Task: estimate the LAK on r2SCAN geometries result for an O atom (neighbours Ga at 1.87 Å (which has 4 O), Ga at 1.88 Å (3 O), In at 2.24 Å (5 O); 3.18 Å from the defect) at an O vacancy (charge +1; the missing O was bonded to 2 In and 1 Ga; nearest metals Ga at 1.9 Å, In at 2.1 Å, In at 2.4 Å, Ga at 3.0 Å and Ga at 3.4 Å) in amorphous indium-gallium oxide (1:2 In:Ga) (remark: not checked against measurements; a learned potential made the glass; this form is never the stable one in HSE06).
Answer: oxygen-17 isotropic hyperfine coupling (HFC) -37.4 MHz, ¹⁷O hyperfine principal value (smallest in magnitude) -25.8 MHz, ¹⁷O hyperfine tensor eigenvalue of second-largest magnitude -26.1 MHz and largest-magnitude principal value of the ¹⁷O hyperfine tensor -60.3 MHz

Task: estimate the r2SCAN-D4/SMD//B3LYP-D4 result for the aqueous cleavage of the Si-O bond of Si(OSiH3)(OH)F-OSiH3 (a cluster model of SiO2) by OH⁻ (3 further explicit waters, etchant at 1 mol/L, associative path) (remark: this method missed its lab check).
Answer: effective activation Gibbs energy at 25 °C (maximum rise above the lowest preceding minimum, reactants included) 53.4 kJ/mol and common logarithm of the transition-state theory (TST) rate per bond per second in 1 molar etchant at 25 °C 3.4

Q: What does transition-state theory on optB88-vdW//r2SCAN+rVV10 give for the reaction [C4H4N]* + HfCp(NMe2)3 → NMe2* + [C4H4N]Hf(C5H5)(NMe2)2* (HfCp(NMe2)3 = (cyclopentadienyl)tris(dimethylamido)hafnium) at a full inhibitor layer of pyrrole (bound by pyrrole → C4H4N* + ½ H2; 4.0 per nm²) on clean (111) surface of copper (A = 1.48 nm², P = 10 Pa) (remark: not checked against measurements; from a constrained structure, not a true saddle; with estimated vibrations)?
A: The base-10 logarithm of the unimolecular rate constant from the adsorbed state in s⁻¹ at 250 °C is -0.9.

Q: What does HISS give for Hg_Si in β-Si3N4 (net magnetization 2 μB (q = 0), 1 μB (q = -1)) (remark: such barriers missed their lab check, and real ones can be far lower)?
A: The E_b,p (classical, CC diagram, q = -1 before capture) is 0.21 eV and the Marcus hole-capture barrier, q = -1 is 0.09 eV.

Q: What does ωB97M-V/C-PCM//B3LYP-D4 give for Si–Cl bond cleavage in SiCl(OH)2-Cl by OH⁻ in aqueous solution (microsolvated by 3 extra waters, 1 mol/L etchant, associative route, not the most favorable path found) (remark: this method missed its lab check)?
A: The effective activation Gibbs energy at 25 °C (maximum rise above the lowest preceding minimum, reactants included) is 48.2 kJ/mol.

Q: What does PBE0-D3(BJ)/SMD//B3LYP-D4 give for the reaction in which two HF molecules split the Si–O bond of Si(OSiH3)2(CH3)–OSiH3 (a cluster model of a low-dielectric-constant organosilicate) in water (microsolvated by 3 additional H2O, c(preassociated etchant) = 1 mol/L, direct path without an adduct) (remark: this method missed its lab check)?
A: The effective activation Gibbs energy at 25 °C (maximum rise above the lowest preceding minimum, reactants included) is 79.5 kJ/mol and the log10 of the reaction rate per bond in 1/s from the Eyring equation at 25 °C with the preassociated etchant complex at 1 M is -1.1.

Q: What does LAK on r2SCAN geometries give for an O atom (bonded to 1 In and 2 Zn; 2.69 Å from the defect) at interstitial H (charge -1; as a hydroxyl; nearest metals Zn at 2.6 Å, In at 2.7 Å, In at 2.7 Å, Zn at 2.9 Å and In at 2.9 Å) in amorphous In-Ga-Zn oxide (In:Ga:Zn = 2:1:2) (remark: such values missed their lab check; a learned potential made the glass; it may ionize in a larger cell; metals trap two of the electrons, and in HSE06 such forms are almost never as stable as charge +1)?
A: The ¹⁷O quadrupolar coupling constant C_Q is 3.35 MHz.

Task: estimate the r²SCAN result for an O atom (bonded to 1 In and 3 Zn; 3.48 Å from the defect) at interstitial H (charge +1; as a hydroxyl; nearest metals Zn at 2.4 Å, In at 2.7 Å, Zn at 2.9 Å, Ga at 3.0 Å and Zn at 3.0 Å) in InGaZnO4 quenched into the amorphous state at 3 K ps⁻¹ (remark: such values missed their lab check; a learned potential made the glass; includes a lasting rearrangement of the glass).
Answer: ¹⁷O quadrupolar coupling constant C_Q -1.77 MHz and η (EFG) 0.50